Simulation summary

| formula | space group | system | theory | remark | result |
|---|---|---|---|---|---|
| Hf3Ru2Pt | P4/mmm | - | r2SCAN | - | density of states within about 0.2 eV of the Fermi level 0.537 states/eV per atom |
| Rh2MnAl | P4/mmm | - | HISS | without LO-TO splitting | top optical phonon 299 cm-1 |
| molybdenum(VI) sulfide | Imma | - | PET-MAD-S 1.6 (machine-learned potential) | - | lowest optical phonon at the zone centre (negative if imaginary) -56.74 cm⁻¹ |
| Ba2Mg2Te3Se | Pm | - | TASK | - | hole mass (harmonic mean over directions) 0.430 m_e |
| LuCo2Ge2 | I4/mmm | [001] axis strained uniaxially by -1.5% | r2SCAN | - | density of states within about 0.2 eV of the Fermi level 0.529 states/eV per atom; energy relative to the unstrained cell 2.072 meV/atom; uniaxial stress, positive in tension -2.594 GPa |
| dibarium stannate | Pbam | - | r2SCAN | - | static permittivity 15.1 |
| In3GaAs3Sb | Pmm2 | on the lattice of In3GaP3Sb | PBEsol | - | lowest optical phonon at the zone centre (negative if imaginary) 22.94 cm⁻¹ |
| BaPt4Au | P-6m2 | - | HSE12s | - | density of states within about 0.4 eV of the Fermi level 0.506 states/eV per atom; highest zone-centre vibration of the computed cell 197.0 cm⁻¹; energy of mixing from BaPt5 and BaAu5 in the P6/mmm structure -4.738 meV/atom |